Calculated properties

We ran r²SCAN on Ca$_2$Ag$_2$Al (Immm) and found that its unscreened plasma energy of free electrons is 4.41 eV, its least unscreened plasma energy over polarisations is 2.96 eV, its lowest plasmon is 3.48 eV, its width of clear window above plasmon is 0.00 eV, its plasmonic quality −ε1/ε2 at 633 nm is 1.3 and its sunlight absorbed by an opaque piece is 26 %. We ran HSE06 on Cs$_2$YUSe$_4$ (P2/m) and found that its theoretical band gap is 0.81 eV.